Simulation summary

formula, space group, case, functional, remark, result
tetragonal Ni4Rh, "I4/m, #87", -, r²SCAN, -, cell parameter a 5.642 angstrom; lattice parameter c 3.555 angstrom; calculated density 9.910 g/cm³; avg. NN distance rNN 2.482 angstrom; mean Ni–neighbor distance (12 nearest neighbors) 2.518 angstrom
trigonal Al5InP4Sb2, "P3m1, #156", "tellurium-for-antimony substitution (next to 1 Al and 3 In), site fraction 1/6", r²SCAN, -, substitutional energy 0.0 eV
rhombohedral B2CaGeO6, "R-3, #148", "bismuth-for-germanium substitution, site fraction 1/4", optB86b-vdW, -, cell spin magnetic moment 0.999 μ_B; highest spin moment of any atom 0.181 μ_B
stannite AZTS, -, "platinum-for-tin substitution, site fraction 1/4", r²SCAN+rVV10, doubtful: it includes the strain energy of another functional's geometry, substitutional energy 2.4 eV
CsPSSe2, Immm, "(110) surface, 5.7 Å film", r²SCAN, -, CBM depth below vacuum 3.2 eV
trigonal S5Se5Sn3Zr2, "P3m1, #156", "neutral selenium monovacancy (site 1 of 5), simulation box of 45 atoms", r²SCAN+rVV10, -, calculated largest gap near EF 0.527 eV; calculated gap between the highest occupied and lowest unoccupied levels 0.527 eV
monoclinic Bi2I2STe, "Pm, #6", "2D slab, 3 layers thick", TASK, doubtful, E_vac − E_VBM 6.5 eV
monoclinic AlIn2N4Sc, "P2/m, #10", "carbon-for-nitrogen substitution (next to 2 Al, 3 In and 1 Sc), site fraction 1/16", r²SCAN, -, calculated gap between the highest occupied and lowest unoccupied levels 0.000 eV
H-phase AlNTi2, -, "cobalt-for-titanium substitution, site fraction 1/16", GGA-PBEsol, -, N(E) within ~0.4 eV of EF 0.471 states/eV per atom; spin polarization near EF -1.84 %; cell spin magnetic moment 1.537 μ_B; highest spin moment of any atom 1.089 μ_B
rhombohedral Al2GaIn3N6, "R3, #146", "silicon-for-gallium substitution, site fraction 1/4", HSE, -, calculated largest gap near EF 1.785 eV; calculated gap between the highest occupied and lowest unoccupied levels 0.000 eV
HfZr2S3Se3, Cm, "sheet, 1 layer", rev-vdW-DF2, -, harmonic average of the effective mass of holes over crystal directions 0.203 m0
monoclinic Pd3Te4, "C2/m, #12", "neutral palladium monovacancy (8-fold site), 28-atom host supercell, Pd-rich regime", r²SCAN, -, defect formation enthalpy ΔHf 0.6 eV
orthorhombic Mo2Se8TiW, "Pmm2, #25", "neutral interstitial molybdenum, 24-atom simulation cell, with respect to the elemental phases", r²SCAN+rVV10, -, defect formation enthalpy ΔHf 2.9 eV
orthorhombic Ga4InTe7, "Pmn21, #31", "neutral gallium-on-tellurium antisite defect (site 4 of 4), 24-atom simulation cell, with respect to the elemental phases", PET-OMat-S (machine-learned potential), -, defect formation enthalpy ΔHf 1.0 eV
triclinic AsGa6InSb6, "P1, #1", "neutral gallium monovacancy (site 3 of 6), 42-atom simulation cell, with respect to the elemental phases", PET-OMat-S (machine-learned potential), -, defect formation enthalpy ΔHf 2.2 eV
Mo4CrW3Mn4Al4, P-43m, -, r²SCAN, not the ground state; doubtful, net magnetic moment μ 1.0 Bohr magnetons per atom
cubic AgInPtSc (110), "F-43m, #216", 11.6 Å slab, HSE, doubtful, N(E) within ~0.2 eV of EF 0.371 states/eV per atom
V9Mo2, C2/m, -, GGA-PBEsol, -, N(E) within ~0.4 eV of EF 1.327 states/eV per atom
triclinic As5In6Sb, "P-1, #2", "germanium-for-arsenic substitution (site 2 of 3), site fraction 1/10", LDA, doubtful: it includes the strain energy of another functional's geometry, substitutional energy 0.7 eV
tetragonal RhRuTiZn, "P4mm, #99", -, r²SCAN+SOC, -, volume 14 Å³ per atom
CaRh2Ge2, P4/nmm, "(100) surface, 4.2 Å film", HSE, -, calculated electronic band gap 0.0 eV
orthorhombic AlPtSc, "Pnma, #62", -, r²SCAN+SOC, doubtful: it includes the strain energy of another functional's geometry, formation energy per atom -1.2 eV/atom
hexagonal AlMg6Zn, "P-6m2, #187", -, LDA, -, N(E) within ~0.4 eV of EF 0.356 states/eV per atom
cation-ordered rock-salt trilithium niobate, -, "zinc-for-lithium substitution, site fraction 1/12", HISS, -, calculated largest gap near EF 3.257 eV; calculated gap between the highest occupied and lowest unoccupied levels 2.331 eV; cell spin magnetic moment 1 μ_B; highest spin moment of any atom 0.494 μ_B